ωB97X-D3(BJ) predicts that gaseous SnMe3(CH2SiMe3) (name: trimethyl(trimethylsilylmethyl)tin) has a zero-point vibrational energy of 6.735 eV.
ωB97X-D3(BJ) gives gaseous MoCl(NMe2)⁻ (sextet, anion of: chloro(dimethylamido)molybdenum) (remark: a ground state's spin is unsure) a zero-point vibrational energy of 2.182 eV.
ωB97X-D3(BJ) predicts that gaseous VO(OMe)3⁺ (doublet, cation of: trimethoxooxovanadium) has a zero-point vibrational energy of 3.476 eV.
ωB97X-D3(BJ) gives gaseous PdCp (name: (cyclopentadienyl)palladium) (remark: a structure keeps a stray imaginary mode) a zero-point vibrational energy of 2.203 eV.